Calculated properties

formula & case & theory & remark & isotropic hyperfine parameter a(⁶⁹Ga) [MHz] & b(⁶⁹Ga) (axial hf term, A∥ = a + 2b) [MHz] \\
\hline
Ga1 N1 & vacancy–O defect pair (V_{Ga}–O_{N}), charge +1, spin 3/2, about Cs symmetry, nucleus: Ga with 4 N at 1.93 to 1.94 Å, 1.94 Å from the atom with the most spin, mean of 2 alike & DD-PBE0 on HSE06 geometries & a state with opposed spins is lower; the ground state is unsure; the isotropic part lacks core polarization & -31.8 & 1.07 \\